Calculated properties

r2SCAN meta-GGA run on AgCuZrSe3 in P21/m finished: Ag 4d orbital occupancy per atom = 9.9, occupied Ag 4d band center relative to the valence band maximum = -4.03 eV, Cu 3d orbital occupancy per atom = 9.7, occupied Cu 3d band center relative to the valence band maximum = -2.72 eV, Zr 4d orbital occupancy per atom = 2.7, Se 4p orbital occupancy per atom = 4.7
r2SCAN meta-GGA run on Ni7In3 in C2/m finished: Ni 3d orbital occupancy per atom = 8.9, Ni 3d-band center vs. EF (occupied states) = -1.61 eV, In 5s orbital occupancy per atom = 1.2, In 5s-band center vs. EF (occupied states) = -6.63 eV, In 5p orbital occupancy per atom = 2.5, In 5p-band center vs. EF (occupied states) = -3.99 eV
r2SCAN meta-GGA run on trigonal W₂GdCsO₈ in P3̄m1, No. 164 finished: Cs 5p orbital occupancy per atom = 6.0, occupied Cs 5p band center relative to the valence band maximum = -5.40 eV, Gd 5d orbital occupancy per atom = 1.1, occupied Gd 5d band center relative to the valence band maximum = -2.51 eV, Gd 4f orbital occupancy per atom = 7.1, occupied Gd 4f band center relative to the valence band maximum = -1.60 eV
r2SCAN+U run on monoclinic Np₂TlCl₇ in C2/m, No. 12 finished: Cl 3p orbital occupancy per atom = 5.4, occupied Cl 3p band center relative to the valence band maximum = -3.13 eV
r2SCAN meta-GGA run on orthorhombic Al₂CoFe in Pmma, No. 51 finished: Fe 3d orbital occupancy per atom = 7.0, Fe 3d-band center vs. EF (occupied states) = -2.23 eV, Co 3d orbital occupancy per atom = 8.1, Co 3d-band center vs. EF (occupied states) = -1.98 eV, Al 3p orbital occupancy per atom = 2.4, Al 3p-band center vs. EF (occupied states) = -4.27 eV
r2SCAN meta-GGA run on tetragonal AlFeIr₂ in P4/mmm, No. 123 finished: Ir 5d orbital occupancy per atom = 8.2, Ir 5d-band center vs. EF (occupied states) = -3.70 eV, Fe 3d orbital occupancy per atom = 6.4, Fe 3d-band center vs. EF (occupied states) = -4.19 eV, Al 3p orbital occupancy per atom = 2.3, Al 3p-band center vs. EF (occupied states) = -5.19 eV
r2SCAN+rVV10 run on orthorhombic Ag₂BaAsTe₄ in I222, No. 23 finished: Ag 4d orbital occupancy per atom = 9.9, Ag 4d-band center vs. EF (occupied states) = -4.37 eV, Ba 5p orbital occupancy per atom = 6.0, Ba 5p-band center vs. EF (occupied states) = -13.69 eV, As 4s orbital occupancy per atom = 1.8, As 4s-band center vs. EF (occupied states) = -11.54 eV
r2SCAN meta-GGA run on tetragonal Sc₂Ca₂Ge₂O in I4/mmm, No. 139 finished: Sc 3d orbital occupancy per atom = 1.7, Sc 3d-band center vs. EF (occupied states) = -2.98 eV, Ge 4s orbital occupancy per atom = 1.6, Ge 4s-band center vs. EF (occupied states) = -8.27 eV, Ge 4p orbital occupancy per atom = 3.9, Ge 4p-band center vs. EF (occupied states) = -1.87 eV